DFT results

dehydrated a-SiO2 (strained, exposed Si sites, 1.4 free OH nm⁻²), O atom (bonded to C, and to Si of the surface) of intact adsorbed acetone, coverage 0.69 per nm² by PBEsol ΔSCF on r2SCAN+rVV10 geometries (remark: its lab check passed, but had no case like this; one small patch, and a learned potential made the glass; the surface is metastable, as it has a lower form; at best metastable, as a reacted form is lower; less sure, as electrons probably drifted into a level that the hole pulls down) -> O 1s binding energy (referenced to the vacuum level of the adsorbate-free surface, calibrated to one measured line) 540.31 eV, XPS chemical shift of O 1s from the substrate component 2.14 eV
ZnGaInO4 in P2/m, monoclinic, oxygen–zinc divacancy (V_O–V_Zn), with its cations ordered, in its lowest form at each charge by HSE06 (remark: one charge is only metastable; not checked against measurements) -> donor level (+/0) above Ev 0.57 eV, linear pressure coefficient of ε(+1/0) − E_VBM -9 meV/GPa, ∂(E_CBM − ε(+1/0))/∂P 32 meV/GPa
aqueous cleavage of the Si-O bond of Si(OH)2-O in the ring Si(OH)2O(SiH2O)3 (a cluster model of SiO2) by water (helped by H3PO4), 3 further explicit waters, etchant at 1 mol/L, associative path by ωB97M-V/SMD//B3LYP-D4 (remark: this method missed its lab check) -> electronic energy of the pre-reaction complex with respect to the separated reactants -47.8 kJ mol⁻¹, electronic energy of the first transition structure (Si–O formation accompanied by H transfer) measured from the reactants at infinite separation 6.7 kJ mol⁻¹, electronic energy of intermediate 1 (adduct) referenced to the infinitely separated reactants 6.5 kJ mol⁻¹, second-step (H transfer) transition-state electronic energy relative to the reactants at infinite separation 15.7 kJ mol⁻¹, relative electronic energy of the second intermediate (adduct, separated reactants set to zero) 13.8 kJ mol⁻¹, third-step (Si–O bond scission) transition-state electronic energy relative to the reactants at infinite separation 14.6 kJ mol⁻¹
amorphous indium gallium oxide with an atomic In:Ga ratio of 1:5, Ga atom (bonded to 4 O; 3.60 Å from the defect) at an O vacancy (charge 0; the missing O was bonded to 3 Ga; nearest metals Ga at 1.4 Å, Ga at 1.5 Å, Ga at 2.3 Å, Ga at 2.7 Å and Ga at 3.4 Å) by HSE06 on r2SCAN geometries (remark: such values missed their lab check; a learned potential made the glass; includes a lasting rearrangement of the glass) -> ⁷¹Ga quadrupole coupling C_Q (eQV_zz/h) -15.7 MHz